{"compound": "bare α-Al2O3(0001)", "system": "C atom (bonded to H, O and 2 C) of intact adsorbed AlMe2(OiPr), coverage 0.73 per nm²", "method": "r2SCAN ΔSCF on r2SCAN+rVV10 geometries", "remark": "not checked against measurements; at best metastable, as a reacted form is lower", "core-level C 1s binding-energy shift (relative to C bonded to H, O and 2 C in gaseous AlMe2(OiPr)) [eV]": 0.14, "initial-state part of the C 1s shift (relative to C bonded to H, O and 2 C in gaseous AlMe2(OiPr)) [eV]": 0.98, "final-state (screening) part of the C 1s shift (relative to C bonded to H, O and 2 C in gaseous AlMe2(OiPr)) [eV]": -0.84}
{"compound": "amorphous SiO2 surface at a coverage of 4.1 Si-CH3 groups per nm²", "system": "C atom (in a molecule with no bond to the surface; bonded to 2 H and 2 C) of intact adsorbed (3-aminopropyl)triethoxysilane, at a coverage of 0.69/nm²", "method": "PBEsol ΔSCF on r2SCAN+rVV10 geometries", "remark": "not checked against measurements; one small patch, and a learned potential made the glass", "core-level C 1s binding-energy shift (relative to C bonded to 2 H and 2 C in gaseous APTES) [eV]": -1.01}
{"compound": "clean (0001) surface of ruthenium", "system": "C atom (bonded to 2 H, O and C) of intact adsorbed SiMe3(OEt), at a coverage of 0.99/nm²", "method": "r2SCAN ΔSCF on r2SCAN+rVV10 geometries", "remark": "not checked against measurements; at best metastable, as a reacted form is lower", "core-level C 1s binding-energy shift (relative to C bonded to 2 H, O and C in gaseous SiMe3(OEt), after adding the adsorbate-free surface's work function) [eV]": -0.68, "initial-state part of the C 1s shift (relative to C bonded to 2 H, O and C in gaseous SiMe3(OEt), after adding the adsorbate-free surface's work function) [eV]": 1.86, "final-state (screening) part of the C 1s shift (relative to C bonded to 2 H, O and C in gaseous SiMe3(OEt), after adding the adsorbate-free surface's work function) [eV]": -2.54}
{"compound": "(001) facet of monoclinic-phase HfO2, fluorinated to 7.6 bridging F per nm²", "system": "C atom (in C3H9Si; bonded to 3 H and Si; C-Si 1.87 Å) of reacted SiMe3Cl (split into C3H9Si (on O) and Cl (on Hf)), at a coverage of 0.95/nm²", "method": "HSE06 ΔSCF on r2SCAN+rVV10 geometries", "remark": "not checked against measurements; one of several forms of this termination; the surface is metastable, as it has a lower form; other products may be lower", "core-level C 1s binding-energy shift (relative to C bonded to 3 H and Si in gaseous SiMe3Cl) [eV]": -0.46}
{"compound": "Mo(110) surface with a 1/2 ML (2×1) oxygen overlayer in threefold sites", "system": "C atom (bonded to 2 H and C, and to 2 Mo of the surface) of intact adsorbed C2H4, at a coverage of 0.89/nm²", "method": "RPBE ΔSCF on r2SCAN+rVV10 geometries", "remark": "not checked against measurements; a bond of the surface opens", "core-level C 1s binding-energy shift (relative to C bonded to 2 H and C in gaseous C2H4, after adding the adsorbate-free surface's work function) [eV]": -2.10}
{"compound": "bare RuAl(110)", "system": "C atom (in C4F3; bonded to C, and to 2 Ru and Al of the surface) of reacted hexafluorobutadiene (split into 3 × F (on Al and Ru) and C4F3 (on Al and Ru)), coverage 1.00 per nm²", "method": "r2SCAN ΔSCF on r2SCAN+rVV10 geometries", "remark": "not checked against measurements; other products may be lower", "core-level C 1s binding-energy shift (relative to C bonded to 2 F and C in gaseous C4F6, after adding the adsorbate-free surface's work function) [eV]": -8.09, "initial-state part of the C 1s shift (relative to C bonded to 2 F and C in gaseous C4F6, after adding the adsorbate-free surface's work function) [eV]": -3.94, "final-state (screening) part of the C 1s shift (relative to C bonded to 2 F and C in gaseous C4F6, after adding the adsorbate-free surface's work function) [eV]": -4.15}
{"compound": "H-terminated Si(100)-(2×1) (one H per dimer atom)", "system": "C atom (in C2H4O2; bonded to 3 H and C) of reacted acetic acid (inserted into a surface Si-Si bond), at a coverage of 0.85/nm²", "method": "r2SCAN ΔSCF on r2SCAN+rVV10 geometries", "remark": "not checked against measurements; other products may be lower", "core-level C 1s binding-energy shift (relative to C bonded to 3 H and C in gaseous AcOH) [eV]": -1.88, "initial-state part of the C 1s shift (relative to C bonded to 3 H and C in gaseous AcOH) [eV]": -0.02, "final-state (screening) part of the C 1s shift (relative to C bonded to 3 H and C in gaseous AcOH) [eV]": -1.86}